Q: What does r²SCAN give for NiAuBi2 (P-3m1, no. 164)?
A: The nickel 3d occupation number per atom is 9.0, the occupied Ni 3d band centre relative to E_F is -1.63 eV, the gold 5d occupation number per atom is 9.7, the occupied Au 5d band centre relative to E_F is -4.69 eV, the bismuth 6s occupation number per atom is 1.9 and the occupied Bi 6s band centre relative to E_F is -11.02 eV.

Q: What does r²SCAN give for Sc6ZnP2Se3 (C2/m)?
A: The real part of the dielectric function at 633 nm is 1.3 and the Im(ε) at 633 nm is 7.5.

Task: estimate the r²SCAN result for Ca11Al14O32 (C2).
Answer: ratio of bulk to shear moduli (K/G) 1.92, speed of sound (longitudinal) 8.05 km s⁻¹, v_t 4.47 km s⁻¹, Debye sound velocity v_D 4.97 km s⁻¹, T_Debye 599 K and minimum lattice thermal conductivity κ_min 1.5 W/(m·K)

Q: What does r²SCAN give for Cs2Na(NH2)3 (P42/m, no. 84)?
A: The in-plane (ab) hole effective mass is 3.7 m_e and the m_h* along c is 18 m_e.

Task: estimate the r²SCAN result for scandium orthovanadate (ScVO4) (C2/m, no. 12).
Answer: energy separation between the two highest valence bands 0.01 eV

Task: estimate the r²SCAN result for MnPd2Te2 (Ibam, no. 72).
Answer: largest local spin moment inside an integration sphere 3.95 μB

Q: What does r²SCAN give for Sr3Pd2Pt7 (R-3m)?
A: The d_NN(Pd–Pt) is 2.70 angstrom, the shortest Pt–Pt distance is 2.72 angstrom, the d_NN(Sr–Pt) is 3.13 angstrom and the d_NN(Sr–Pd) is 3.15 angstrom.

Q: What does r²SCAN give for VFe6Rh (P4/mmm, no. 123)?
A: The Bader partial charge averaged over V sites is 0.85 e, the Bader partial charge averaged over Fe sites is 0.00 e and the Bader partial charge averaged over Rh sites is -0.84 e.

Q: What does r²SCAN give for Sc2IrZn (Fm-3m, no. 225)?
A: The ε_2 at 3 eV excluding the intraband (Drude) term is 11 and the ε_2 at 5 eV excluding the intraband (Drude) term is 11.

Task: estimate the r²SCAN result for YMn4B4 (P2/c).
Answer: Fermi-level DOS projected onto Y 4d orbitals (per eV per Y atom) 0.22, Fermi-level DOS projected onto Mn 3d orbitals (per eV per Mn atom) 0.57 and Fermi-level DOS projected onto B 2p orbitals (per eV per B atom) 0.090

Q: What does r2SCAN+rVV10 give for CsNa2Sn2Cl7 (Imm2, no. 44)?
A: The m*_DOS (electrons) is 1.4 m_e, the effective conduction band density of states (300 K) is 4.1e+19 cm⁻³, the spacing of the two lowest CBs is 0.21 eV, the m_h is 0.35 m_e, the density of states effective mass of holes is 0.92 m_e and the effective valence band density of states (300 K) is 2.2e+19 cm⁻³.

Task: estimate the r²SCAN result for Y2Ti4Ga3N3 (C2/c, no. 15).
Answer: atomic volume 14.5 Å^3/atom

Task: estimate the r²SCAN result for Mg2Pd6Ag (P42/mnm, no. 136).
Answer: plasma energy ħω_p 3.77 eV, rms electron group velocity at E_F 4.63 ×10⁵ m/s, product of electrical resistivity ρ and carrier mean free path λ 20.0 ×10⁻¹⁶ Ω m², minimum plasma energy ħω_p 2.75 eV, plasma frequency along the direction where it is highest 4.19 eV and resistivity–mean free path product along the best axis 16.8 ×10⁻¹⁶ Ω m²

Task: estimate the r²SCAN result for Ta4Nb5In (P4/mmm, no. 123).
Answer: G-modulus 49.0 GPa, Young's modulus of elasticity 134 GPa, Poisson coefficient 0.37, density 11.8 g/cc, inverse volume compressibility 174 GPa and universal anisotropy index A^U 0.20

Q: What does r2SCAN+rVV10 give for TlNp2Br6 (C2/m, no. 12)?
A: The magnetization is 0.31 T.

Measurements on Cr3S4 (monoclinic, C2/m) find an ordered moment of 2.3 μB (for Cr, neutron diffraction).
Q: What does r²SCAN give for Cr3S4 (P63/m, no. 176)?
A: The largest local spin moment inside an integration sphere is 2.80 μB.